First-principles data

hexagonal Ta2IrAl3 (10-10) surface (space group P63/mmc, #194), 8.9 Å thick film by DFT (PBEsol) -> E_surf 2.06 J/m^2
rhombohedral BaSnO3 (11-20) surface (space group R-3, #148), 11.4 Å thick film by SevenNet-l3i5+D3(BJ) (machine-learned potential) -> E_surf 0.81 J/m^2
rhombohedral Rb2HfCl6 (0001) surface (space group R-3, #148), 11.6 Å thick film by N12-SX -> computed direct gap Eg,dir 5.687 eV
rhombohedral TiMo2Si2C5 (space group R3m, #160), In replacing Ti, sublattice concentration 1/4 by HSE06 hybrid DFT -> electronic density of states near the Fermi level (within about 0.4 eV) 0.279 states/eV per atom